Within LDA, Sr4Pd2Au (space group No. 160) (R3m order with 75% unlike pairs) (remark: doubtful: it includes the strain energy of another functional's geometry) is found to have a total energy with respect to the R-3m configuration with 100% unlike-atom pairs of -5.602 meV/atom.
Within MACE-MPA-0 (machine-learned potential), Ni5CuSb2 (space group R-3m) (R-3m order with 50% unlike pairs) is found to have a total energy with respect to the R-3m configuration with 100% unlike-atom pairs of 86.20 meV/atom.